formula; symmetry; system; functional; result
Ca3Mg2Ni13 intermetallic; No. 166; -; r²SCAN; E_f -0.13 eV atom⁻¹
KSi2N3; Cmc21; -; HSE06; theoretical minimum vertical gap between the valence and conduction bands 5.50 eV
CdI2-type SiS2 (0001); -; -; r2SCAN+rVV10; E_surf 0.15 J/m²
tantalum vanadium silicide (Ta2V3Si); No. 194; -; r²SCAN; "density 10.32 g/cm3; E_hull (compound itself excluded from the hull) 36 meV per atom; E_coh 6.14 eV atom⁻¹; Fermi-level density of states 0.90 per eV per atom"
CdSiP2 chalcopyrite; -; -; r²SCAN; mean atomic volume 21.2 Å^3/atom
iridium aluminum bismuth arsenide (IrAl15Bi8As8); No. 5; -; r2SCAN+rVV10; mean atomic volume 26.6 Å^3/atom
bismuth zirconium oxide (BiZrO4); No. 2; element: Bi; r²SCAN; mean screening shift of the Bi 4f7/2 core level 1.11 eV
YPd6Ga4 intermetallic; No. 187; -; r²SCAN; mean atomic volume 16.2 Å^3/atom